Y2TiCo2 (space group Immm) by r²SCAN → mean Bader basin volume (Y) 16.9 Å³, mean Bader basin volume (Ti) 16.6 Å³, mean Bader basin volume (Co) 23.1 Å³
francium silver bismuth iodide (Fr2AgBiI6) (space group Fm-3m) by r2SCAN+rVV10 → mean Bader basin volume (Fr) 47.5 Å³, mean Bader basin volume (Ag) 19.8 Å³, mean Bader basin volume (Bi) 24.1 Å³, mean Bader basin volume (I) 49.5 Å³
Ca3MgAu4 (space group P4/mmm) by r²SCAN → mean Bader basin volume (Ca) 13.5 Å³, mean Bader basin volume (Mg) 6.4 Å³, mean Bader basin volume (Au) 32.2 Å³
barium scandium vanadium oxide (Ba2ScV3O11) (space group P2_1/c) by r²SCAN → mean Bader basin volume (Ba) 23.7 Å³, mean Bader basin volume (Sc) 9.6 Å³, mean Bader basin volume (V) 7.5 Å³, mean Bader basin volume (O) 15.9 Å³
Mg-Ag-In compound MgAg3In (space group P2_1/c) by r²SCAN → mean Bader basin volume (Mg) 6.5 Å³, mean Bader basin volume (Ag) 21.8 Å³, mean Bader basin volume (In) 22.6 Å³
lanthanum copper gold germanide (La2CuAu3Ge4) (space group P-4m2) by r²SCAN → mean Bader basin volume (La) 22.2 Å³, mean Bader basin volume (Cu) 15.5 Å³, mean Bader basin volume (Au) 23.8 Å³, mean Bader basin volume (Ge) 18.3 Å³
Cr4Ni15Ga (space group P4/mmm) by r²SCAN → mean Bader basin volume (Cr) 9.7 Å³, mean Bader basin volume (Ni) 11.3 Å³, mean Bader basin volume (Ga) 10.9 Å³
lithium cobalt chloride (LiCoCl3) (space group P2_1/m) by r2SCAN+U+rVV10 → mean Bader basin volume (Li) 3.8 Å³, mean Bader basin volume (Co) 12.7 Å³, mean Bader basin volume (Cl) 31.5 Å³
calcium nickel boride (CaNi4B) (space group P6/mmm) by r²SCAN → mean Bader basin volume (Ca) 12.1 Å³, mean Bader basin volume (Ni) 13.3 Å³, mean Bader basin volume (B) 7.8 Å³
Ba3Rh4Sn4 (space group I-43m) by r²SCAN → mean Bader basin volume (Ba) 27.2 Å³, mean Bader basin volume (Rh) 22.4 Å³, mean Bader basin volume (Sn) 27.7 Å³
sodium strontium thorium sulfide (Na2SrThS4) (space group P2/m) by r2SCAN+rVV10 → mean Bader basin volume (Na) 9.7 Å³, mean Bader basin volume (Sr) 18.2 Å³, mean Bader basin volume (Th) 21.0 Å³, mean Bader basin volume (S) 35.1 Å³
Pb2GdSbO6 (space group C2/m) by r²SCAN → mean Bader basin volume (Pb) 21.1 Å³, mean Bader basin volume (Gd) 14.0 Å³, mean Bader basin volume (Sb) 8.8 Å³, mean Bader basin volume (O) 13.6 Å³
Rb2Y2UTe6 (space group C2/m) by r2SCAN+rVV10 → mean Bader basin volume (Rb) 30.5 Å³, mean Bader basin volume (Y) 16.5 Å³, mean Bader basin volume (U) 22.7 Å³, mean Bader basin volume (Te) 50.3 Å³
LaSb2 (space group P21/c) by r2SCAN+rVV10 → mean Bader basin volume (La) 23.7 Å³, mean Bader basin volume (Sb) 34.4 Å³
Ca4AsS2Br (space group I4/mmm) by r2SCAN+rVV10 → mean Bader basin volume (Ca) 13.8 Å³, mean Bader basin volume (As) 39.7 Å³, mean Bader basin volume (S) 35.0 Å³, mean Bader basin volume (Br) 33.5 Å³
Co3Ir2 (space group P2/c) by r²SCAN → mean Bader basin volume (Co) 10.3 Å³, mean Bader basin volume (Ir) 15.8 Å³
La2IrTe (space group R3m) by r2SCAN+rVV10 → mean Bader basin volume (La) 23.2 Å³, mean Bader basin volume (Ir) 32.7 Å³, mean Bader basin volume (Te) 41.5 Å³
Cs3PuO4(OH)2·H2O (space group P21/c) by r2SCAN+U → mean Bader basin volume (Cs) 34.7 Å³, mean Bader basin volume (Pu) 13.4 Å³, mean Bader basin volume (O) 17.2 Å³, mean Bader basin volume (H) 2.1 Å³
Sc-Cu-Ga compound ScCuGa2 (space group Cmcm) by r²SCAN → mean Bader basin volume (Sc) 12.0 Å³, mean Bader basin volume (Cu) 16.6 Å³, mean Bader basin volume (Ga) 18.5 Å³
potassium thallium plutonium chloride (KTlPuCl6) (space group Cc) by r2SCAN+U → mean Bader basin volume (K) 23.0 Å³, mean Bader basin volume (Tl) 32.4 Å³, mean Bader basin volume (Pu) 18.0 Å³, mean Bader basin volume (Cl) 33.0 Å³
Sr-Cu-Ga compound Sr2Cu3Ga5 (space group Ibam) by r²SCAN → mean Bader basin volume (Sr) 18.4 Å³, mean Bader basin volume (Cu) 18.1 Å³, mean Bader basin volume (Ga) 20.0 Å³
La-Pd-Al compound LaPd3Al2 (space group Cmcm) by r²SCAN → mean Bader basin volume (La) 22.6 Å³, mean Bader basin volume (Pd) 24.8 Å³, mean Bader basin volume (Al) 8.1 Å³
tantalum nickel boride (TaNi4B2) (space group Cmmm) by r²SCAN → mean Bader basin volume (Ta) 11.7 Å³, mean Bader basin volume (Ni) 10.2 Å³, mean Bader basin volume (B) 8.2 Å³
PdSeICl (space group P-1) by r2SCAN+rVV10 → mean Bader basin volume (Pd) 18.1 Å³, mean Bader basin volume (Se) 22.7 Å³, mean Bader basin volume (I) 39.7 Å³, mean Bader basin volume (Cl) 26.3 Å³